First-principles data

compound  space group  case  theory  remark  formation energy [eV]
Pd₄Zn₂GaSn  P4/mmm  neutral Pd monovacancy (VPd), vs. pure elements, 32 atoms/cell  PBEsol  -  1.1
MgSc6Cu5  Cmmm  neutral Sc-on-Cu antisite (site 3 of 3), 36-atom cell, from the pure elements  PET-OMAD-S (machine-learned potential)  -  1.4
ordered ZnIn₀.₅Al₁.₅O₄  R-3m  neutral O monovacancy (VO) (next to 3 Al and 1 Zn), vs. pure elements, 28 atoms/cell  MS-B86bl  doubtful: it includes the strain energy of another functional's geometry  5.7
La₂ScPdO₆  C2/m  neutral H in an interstitial position (Hᵢ), vs. pure elements, 30 atoms/cell  HSE06  doubtful: it includes the strain energy of another functional's geometry  -1.0
Ga₃Al₃PAs₅  Pmm2  neutral Ga monovacancy (VGa) (next to 3 As and 1 P), vs. pure elements, 24 atoms/cell  PBEsol  doubtful  3.6
HfZr₆N₇  C2/m  neutral N monovacancy (VN) (site 3 of 4), vs. pure elements, 28 atoms/cell  PBEsol  -  3.4
NbNi2  I4/mmm  neutral Nb vacancy, 27-atom cell, Ni-rich  r²SCAN  -  2.7
In₅Te₆  C2/m  neutral Te monovacancy (VTe) (site 1 of 2), In-rich limit, 33-atom supercell  vdW-DF2  doubtful: it includes the strain energy of another functional's geometry  0.6
ordered Sb₂Se₀.₅Te₂.₅  Imm2  neutral Te on the Sb site (TeSb) (site 4 of 4), vs. pure elements, 30 atoms/cell  HSE06  doubtful: it includes the strain energy of another functional's geometry  -0.7
FeCo2Pt  P4mm  neutral Fe vacancy, 32-atom cell, from the pure elements  SevenNet-l3i5 (machine-learned potential)  -  1.4
CaLaPd5As2  P4/mmm  neutral Pd interstitial, 36-atom cell, from the pure elements  PET-OMAD-S (machine-learned potential)  -  1.6
MgAuCu2  P4/mmm  neutral Mg-on-Au antisite, 32-atom cell, from the pure elements  PBEsol  -  0.9
Tl2SeBr6  I4/m  neutral Tl vacancy, 36-atom cell, from the pure elements  r2SCAN+rVV10  -  3.1
ZrTaV₄  F-43m  neutral vanadium monovacancy (v_V), vs. pure elements, 24 atoms/cell  r²SCAN  -  2.2
ordered Ga₀.₅Al₀.₅As  P3m1  neutral Al monovacancy (VAl) (site 2 of 3), vs. pure elements, 48 atoms/cell  r2SCAN+D3(BJ)-ATM  doubtful: it includes the strain energy of another functional's geometry  4.3
ordered Sr₀.₅Ca₀.₅CrO₄  I-4m2  neutral O monovacancy (VO) (site 1 of 2), vs. pure elements, 36 atoms/cell  PBEsol  -  3.8
ordered In₀.₆₂₅Ga₀.₃₇₅Te  I4/mmm  neutral H in an interstitial position (Hᵢ), vs. pure elements, 32 atoms/cell  PET-OMat-S (machine-learned potential)  -  0.3
In₆AlP₂As₅  Cm  neutral In on the P site (InP) (next to 4 In), vs. pure elements, 42 atoms/cell  r2SCAN+D3(BJ)-ATM  -  2.6
ordered In₀.₆₂₅Ga₀.₃₇₅As₀.₃₇₅Sb₀.₆₂₅  Cm  neutral As monovacancy (VAs) (site 3 of 3), vs. pure elements, 32 atoms/cell  HSE06  doubtful: it includes the strain energy of another functional's geometry  2.9
ScGa3Al3N7  Cm  neutral N vacancy (site 5 of 7), 42-atom cell, from the pure elements  PET-OMat-S+D3(BJ) (machine-learned potential)  -  3.3
Th₇Te₁₂  P-6  neutral Te self-interstitial (Teᵢ), Te-rich limit, 38-atom supercell  PET-MAD-S 1.6 (machine-learned potential)  -  2.3
Ge7Si5  Pm  neutral Ge vacancy (site 1 of 7), 24-atom cell, Ge-rich  PET-MAD-S 1.6 (machine-learned potential)  -  3.2
Hf2RuSi2  C2/m  neutral Hf vacancy (16-fold site), 30-atom cell, from the pure elements  r²SCAN  -  3.9
Ag6TaNbS8  P-4m2  neutral Ag vacancy (site 3 of 3), 32-atom cell, from the pure elements  r2SCAN+D3(BJ)  -  1.1